Simulation summary

PBEsol on HSE06 geometries predicts that substitutional Ni (Ni_C) in diamond (carbon) (charge -2, spin 1, about C3v symmetry, nucleus: C with 4 C at 1.52 to 1.55 Å, 3.97 Å from the atom with the most spin, mean of 3 alike) has a ¹³C Fermi contact term a of 6.64 MHz, a dipolar ¹³C hyperfine coupling constant T (A∥ = a_iso + 2T) of 0.86 MHz and a Voronoi spin population of the atom of 0.012 electrons.